C3H4KN7O (space group P2_1, #4); r²SCAN + SOC; spin splitting ΔE_VB: 0.00 meV; conduction-band spin splitting: 0.00 meV
CdV2O6 (space group Pbcn); r²SCAN + SOC; spin splitting ΔE_VB: 0.00 meV; k-linear spin-splitting coefficient of the valence band: 0.00 eV Å; conduction-band spin splitting: 0.00 meV; coefficient α of the linear-in-k spin splitting in the conduction band: 0.00 eV Å
KHI (space group R3m, #160); r²SCAN + SOC; spin splitting ΔE_VB: 0.00 meV; conduction-band spin splitting: 0.00 meV
Ag2HfF6 (space group P-62m, #189); r²SCAN + SOC; spin splitting ΔE_VB: 0.00 meV; conduction-band spin splitting: 0.00 meV